Compound & Space group & Functional & Result \\
\hline
monoclinic Hf$_{5}$TiRh$_{8}$In$_{2}$ & P2/m & r²SCAN & density of states within about 0.4 eV of the Fermi energy 0.657 states/eV per atom; enthalpy of mixing ΔH$_{mix}$ from the R$\bar{3}$m end members Hf$_{3}$Rh$_{4}$In and Ti$_{3}$Rh$_{4}$In 2.425 meV per atom \\
monoclinic V$_{2}$Sn$_{2}$S$_{3}$Se$_{5}$ & Cm & rVV10 & density of states within about 0.4 eV of the Fermi energy 0.555 states/eV per atom; spin polarisation in the vicinity of the Fermi level 5.23 %; largest single-site spin moment (m$_{max}$) 0.367 μB \\